[r²SCAN+rVV10] free-standing (100) slab of polar orthorhombic (Pca21) HfO2 with 6 cation layers, polar axis: c, adsorbed NH3: 2 per face, cell area: 25 Å² (remark: not checked against measurements; the bare film is only metastable; it may have no barrier to the lower form; only metastable): E_ads per NH3 on the clean slab (negative if exothermic) = -1.080 eV